Simulation summary

MgAg12Zn6 in R-3, (32-51) facet / r2SCAN meta-GGA / work function: 4.5 eV
Cu2ZnSiSe2S2 in C2, Pd at the Cu position (Pd(Cu)) / r²SCAN, against HSE06's band edges / defect's donor level, below the conduction-band bottom: 1.54 eV / defect's acceptor level, above the valence-band top: 1.30 eV / defect's deepest level, from the nearer band edge: 0.75 eV / peak of the defect's emission: 1.11 eV / defect's classical barrier to capture: 1.55 eV
HfTaB3 in Cmcm / r²SCAN+rVV10 / energy of formation: -0.8 eV per atom
Sb2S in P-3m1 / r²SCAN+D4 / energy of formation: -0.1 eV per atom
Mg5CdS6 in C2/m / r²SCAN, averaged at 300 K, over all directions / mean hole mass: 0.68 mₑ
zircon-type scandium(III) phosphate in I41/amd, Fe interstitial (Fe(i)) / the study of a defect (r²SCAN, against HSE06's band edges) / defect's formation energy in mid-gap, under the growth that favours it: 3.39 eV / interstitial's formation energy in mid-gap, from its element: 3.39 eV
half-Heusler GdPdBi / r2SCAN meta-GGA / net moment: 0.0 μB per atom
ilmenite-type zinc tin trioxide in R-3 / r2SCAN meta-GGA / density: 6.76 g/cm³ / energy above competing phases: 55 meV/atom / cohesive energy: 4.37 eV/atom
Nb3W2Mo4 in I4/mmm / r2SCAN meta-GGA / density: 11.60 g/cm³ / energy above competing phases: 10 meV/atom / cohesive energy: 6.52 eV/atom / states at Fermi level: 0.50 per eV per atom
MgAs2O6 in P-31m / r2SCAN meta-GGA / energy of formation: -1.8 eV per atom
PtGeS in Pca21, temperature: 300 / HSE06 hybrid DFT / lattice thermal conductivity in its best direction at 300 K by the Boltzmann equation in HSE06: 31.20 W/(m K) / mean lattice thermal conductivity with one isotope of each element at 300 K by the Boltzmann equation in HSE06: 29.23 W/(m K) / share of the heat-carrying phonons' scattering that is by four-phonon collisions at 300 K by the Boltzmann equation in HSE06: 3.0 % / free path beyond which half of the heat is carried at 300 K by the Boltzmann equation in HSE06: 173.4 nm / lattice thermal conductivity along a at 300 K by the Boltzmann equation in HSE06: 28.56 W/(m K) / lattice thermal conductivity along b at 300 K by the Boltzmann equation in HSE06: 24.18 W/(m K)
La6Mg23Sb in Fm-3m / r2SCAN meta-GGA / density: 3.16 g/cm³ / energy above competing phases: -7 meV/atom / cohesive energy: 2.41 eV/atom / states at Fermi level: 0.63 per eV per atom
TaTe5 in Cmcm, (010) surface / r²SCAN+D4 / work function: 4.1 eV
BiSb3Te6 in Pmc21, (001) facet / r²SCAN+rVV10 (remark: from the mean of two unlike faces; the crystal distorts in a learned potential) / semilocal electron affinity: 4.18 eV / semilocal ionisation energy: 4.81 eV
LiGaSnSe4 in I-4 / r²SCAN+rVV10 / binding energy of a hydrogen-like donor: 51.7 meV / orbital radius of a hydrogen-like donor: 15.5 Å / static permittivity that screens a point charge: 9.0
VS4I in C2/c / r2SCAN meta-GGA / net moment: 0.0 μB per atom
Fe7Ge3 in C2/m / r2SCAN meta-GGA / volume: 13 Å³ per atom
V2ReOs in Fm-3m / r2SCAN meta-GGA / largest atomic moment: 0.40 μB / magnetisation: 0.12 T / size of the spin polarisation at Fermi level: 51 % / lead of parallel spins over the best other order: 5 meV per magnetic atom
Ti2Co5GaB2 in P4/mbm / r2SCAN meta-GGA / density: 7.66 g/cm³ / energy above competing phases: 51 meV/atom / cohesive energy: 5.31 eV/atom / states at Fermi level: 0.40 per eV per atom
Ir7MoN16 in P1 / HSEsol / largest atomic moment: 0.54 μB / magnetisation: 0.00 T / lead of parallel spins over the best other order: -1 meV per magnetic atom
CsNaTiO3 in Cmcm / HSE06 hybrid DFT / net moment: 0.0 μB per atom
umangite (Cu3Se2), (201) facet / r2SCAN meta-GGA / surface energy: 0.5 J/m²
Li4P2O7 (tetralithium diphosphate) in P-1 / HSE06 hybrid DFT / calculated band gap: 7.7 eV
Zr3AsTe3 in P21/m / r2SCAN meta-GGA / density: 6.57 g/cm³ / energy above competing phases: 22 meV/atom / cohesive energy: 4.95 eV/atom / states at Fermi level: 0.45 per eV per atom